## N_S defect in freestanding single-layer 2H-WS₂ at −2% biaxial strain
rev-vdW-DF2 results
remark: not checked against measurements
formation energy when neutral (from N2 gas and α-S): 1.51 eV

## Si(001)-(2×1) surface terminated with hydrogen except at the reaction site, band of the bend of GeH bonded to Ge and two Si (2 modes per cell) at the reacting site after the step SbH3(g) → SbH2* + H* (at the two atoms of one dimer (bare Ge and bare Ge)), A_cell = 2.4 nm²
r2SCAN+rVV10 results
remark: the product may have lower forms
harmonic wavenumber (intensity-weighted mean): 572 cm-1
harmonic wavenumber with D in place of H: 408 cm-1

## decomposition of adsorbed CH₂C to adsorbed CH₂ and adsorbed atomic carbon on the Cu(111) surface
RPBE//rev-vdW-DF2 results
remark: not checked against measurements
reaction energy (each species adsorbed separately): 2.54 eV

## α-PbO₂-type TiO₂ with 1 La and 1 P both substituting for Ti per 8 formula units, lowest-energy configuration found, zero stress
r2SCAN+rVV10 results
remark: this method missed its lab check; the rutile cell is partly reconstructed; the α-PbO2-type cell is probably only metastable; the α-PbO2-type cell is partly reconstructed; these methods wrongly put other TiO2 phases below rutile; the α-PbO2-type cell's phonons weren't tested
energy relative to the rutile phase: -46.5 meV per formula unit

## low-density amorphous InGaZnO₄ (5.53 g/cm³), O atom (bonded to 3 In; 3.28 Å from the defect) at an O vacancy (charge +2; the missing O was bonded to 3 In and 1 Ga; nearest metals In at 1.7 Å, Ga at 2.5 Å, In at 2.5 Å, In at 2.6 Å and Zn at 3.0 Å)
r2SCAN results
remark: such values missed their lab check; a learned potential made the glass; includes a lasting rearrangement of the glass; the sign means little, as η is near 1
quadrupole coupling C_Q of ¹⁷O: 4.92 MHz
field-gradient asymmetry η: 0.91

## reaction Al(C2H5)2(acac)* → Al(C2H5)(acac)* + C2H5* on Al-terminated θ-CuAl2(001), acac: acetylacetonate
rev-vdW-DF2 results
remark: this method puts whole depositions too far uphill
reaction energy (each species adsorbed separately): -0.24 eV

## H_i in a-In-Ga-Zn-O (In:Ga:Zn = 5:1:3), averaged over the O sites of 1 In + 2 Ga type
r2SCAN results
remark: a learned potential made the glass; not checked against measurements
energy relative to the average O site (charge +1): 0.10 eV

## CHOH on the (0001) surface of ruthenium
optB88-vdW//rev-vdW-DF2 results
remark: the same calculation in rev-vdW-DF2 missed its lab check; some starts fell apart, so it may be short-lived
formation energy (against CH4(g), H2O(g) and H2(g)): 1.17 eV

## hydroxylated α-cristobalite SiO₂(101) (single silanols, 4.9 OH/nm²), C atom (in C5H13O2Si; bonded to 3 H and C) of the adsorbed product of the step O-H* + Si(nPr)(OMe)3 → O-Si(nPr)(OMe)2* + MeOH, adsorbate coverage of 0.61 per nm²
r2SCAN ΔSCF on r2SCAN+rVV10 geometries results
remark: not checked against measurements; the product may have lower forms
core-level C 1s binding-energy shift (relative to C bonded to 3 H and C in gaseous Si(nPr)(OMe)3): -0.22 eV
initial-state part of the C 1s shift (relative to C bonded to 3 H and C in gaseous Si(nPr)(OMe)3): 0.54 eV
final-state (screening) part of the C 1s shift (relative to C bonded to 3 H and C in gaseous Si(nPr)(OMe)3): -0.76 eV

## S-site Br in free-standing 1T-HfS₂ single layer
HSE06 results
remark: such sites, shapes and spins missed their lab check
net spin moment (charge +1): 0.0 μB
distance from the Br atom to its nearest neighbour, Hf (charge +1): 2.85 Å
Bader charge of the Br atom (charge +1): -0.65 e

## reaction of the HF₂⁻ anion with GeH₂(SiH₃)–SiH₃ (model compound for SiGe) that cleaves the Ge–Si linkage in water, 3 additional explicit water molecules, 1 M etchant, direct pathway without adduct formation
r2SCAN-D4/SMD//B3LYP-D4 results
remark: this method missed its lab check
Gibbs energy of the reactant complex relative to the separated reactants (25 °C): 27.5 kJ/mol
Gibbs energy of the transition state relative to the separated reactants (Ge-F forms, Ge-Si breaks and H transfer, 25 °C): 157.7 kJ/mol
Gibbs energy of the product complex relative to the separated reactants (25 °C): 31.9 kJ/mol

## adsorbed Br₂ on the Si₀.₅Ge₀.₅(100)-2×1 surface with singly H-terminated dimers (one H per dimer atom), coverage 0.82 per nm², reacted: split into Br (on Ge) and Br (on Si), 1 Br-Br bond opened
r2SCAN+rVV10 results
remark: not checked against measurements; one random arrangement of the alloy; other products may be lower
reactive adsorption energy from the gas (negative if exothermic): -2.73 eV